DFT results

[r2SCAN meta-GGA] SnTe (space group P-3m1), neutral vacancy on the Sn sublattice, 36-atom supercell: density of states within about 0.4 eV of the Fermi level = 0.219 states/eV per atom
[TASK] Nb14WMn (space group P4/mmm): density of states within about 0.4 eV of the Fermi level = 1.108 states/eV per atom
[r2SCAN meta-GGA] AuGa3Pd4Sr2 (space group P-4m2), Zn incorporated on the Ga sublattice (5-fold site), 16.7% Zn doping: density of states within about 0.4 eV of the Fermi level = 0.424 states/eV per atom
[revTPSS] Nb4Ru (space group R-3m): density of states within about 0.4 eV of the Fermi level = 0.687 states/eV per atom
[AM05] TlSe-type In0.5Ga0.5Se (space group I4/mcm), Cd incorporated on the Ga sublattice, 1 out of 8: density of states within about 0.4 eV of the Fermi level = 0.229 states/eV per atom
[HSE06 hybrid DFT] L12 AlPt3, Li incorporated on the Pt sublattice, 1 out of 24: density of states within about 0.4 eV of the Fermi level = 0.413 states/eV per atom
[vdW-DF-cx] Mo3S6Te2Zr (space group P3m1), neutral vacancy on the Mo sublattice (site 3 of 3), 36-atom supercell: density of states within about 0.4 eV of the Fermi level = 0.384 states/eV per atom
[rev-vdW-DF2+SOC] Cl6InKTiTl (space group R3): density of states within about 0.4 eV of the Fermi level = 0.406 states/eV per atom, largest spin moment on one atom = 0.851 μB, largest orbital moment on one atom, in size = 0.040 μB
[DFT (PBEsol)] AgAu6Sr2Zn (space group C2/m), neutral vacancy on the Sr sublattice, 30-atom supercell: density of states within about 0.4 eV of the Fermi level = 0.343 states/eV per atom
[r²SCAN+rVV10] ordered Sn0.4Ge0.6 (space group C2/c), Bi incorporated on the Sn sublattice (next to 4 Ge), 1 out of 12: density of states within about 0.4 eV of the Fermi level = 0.166 states/eV per atom
[DFT-LDA] Y5Sn3 (space group P63/mcm), Sb substituting for Sn, 1 in 12: density of states within about 0.4 eV of the Fermi level = 0.732 states/eV per atom
[HSE03] As2In6N3P (space group P3m1), Zn incorporated on the In sublattice (site 1 of 6), 1 out of 18: density of states within about 0.4 eV of the Fermi level = 0.124 states/eV per atom
[HISS] PdPtTe4 (space group C2/m): density of states within about 0.4 eV of the Fermi level = 0.324 states/eV per atom
[r²SCAN+rVV10] Ti4AlC3 (space group P63/mmc), Ni substituting for Al, 25% Ni: density of states within about 0.4 eV of the Fermi level = 0.296 states/eV per atom
[r²SCAN+SOC] Nb5Ir7 (space group Pmm2), neutral Ir vacancy (site 3 of 5), 24-atom cell: density of states within about 0.4 eV of the Fermi level = 0.820 states/eV per atom
[HSE06 hybrid DFT] Al3MgRh4 (space group P4/mmm): density of states within about 0.4 eV of the Fermi level = 0.139 states/eV per atom
[vdW-DF2] CuSi3Sr (space group I4mm): density of states within about 0.4 eV of the Fermi level = 0.258 states/eV per atom
[r²SCAN+D3(BJ)-ATM+SOC] CMo3N5Nb3 (space group P3m1), P incorporated on the C sublattice, 1 out of 4: density of states within about 0.4 eV of the Fermi level = 0.436 states/eV per atom
[DFT (PBEsol)] BiLa6Sb3Te2 (space group P-1), Y incorporated on the La sublattice (next to 1 Bi, 3 Sb and 2 Te), 1 out of 18: density of states within about 0.4 eV of the Fermi level = 0.384 states/eV per atom
[DFT (PBEsol)] NaZr2TiF11 (space group C2/m), neutral O interstitial, 30-atom cell: density of states within about 0.4 eV of the Fermi level = 0.185 states/eV per atom, spin polarisation near the Fermi level = 96.11 %, net spin moment of the cell = 2 μB, largest spin moment on one atom = 0.898 μB
[MGGAC] Ag4BaMg6 (space group P-6m2): density of states within about 0.4 eV of the Fermi level = 0.521 states/eV per atom
[HSE06 hybrid DFT] AgBiPb (space group Cmc21): density of states within about 0.4 eV of the Fermi level = 0.262 states/eV per atom
[DFT (PBEsol)] Co2CrZn2 (space group I4/mmm): density of states within about 0.4 eV of the Fermi level = 0.739 states/eV per atom
[WC] C6Ti5Zr (space group C2/m), P incorporated on the C sublattice (site 1 of 2), 1 out of 18: density of states within about 0.4 eV of the Fermi level = 0.189 states/eV per atom
[HSE06 hybrid DFT] Au2Mg4Sn (space group R-3m): density of states within about 0.4 eV of the Fermi level = 0.289 states/eV per atom
[r2SCAN meta-GGA] FePTa4 (space group P4/mcc), Ni incorporated on the Fe sublattice, 1 out of 4: density of states within about 0.4 eV of the Fermi level = 0.707 states/eV per atom
[DFT (PBEsol)] ordered TiSi0.5Ge1.5 (space group C222), neutral vacancy on the Ge sublattice (10-fold site), 36-atom supercell: density of states within about 0.4 eV of the Fermi level = 0.481 states/eV per atom
[TM] N2TaW (space group Cmc21), Bi incorporated on the Ta sublattice, 1 out of 8: density of states within about 0.4 eV of the Fermi level = 0.365 states/eV per atom
[LDA+SOC] β-W: density of states within about 0.4 eV of the Fermi level = 0.453 states/eV per atom
[HSE06 hybrid DFT] GaIn2Zr (space group I4/mmm), neutral Zr antisite on the In site, 36-atom supercell: density of states within about 0.4 eV of the Fermi level = 0.291 states/eV per atom
[WC] Al2C2Mo3Nb (space group P3m1): density of states within about 0.4 eV of the Fermi level = 0.529 states/eV per atom
[OFR2] Al2LaPd4Y (space group P-6m2), Zn incorporated on the Al sublattice, 1 out of 8: density of states within about 0.4 eV of the Fermi level = 0.544 states/eV per atom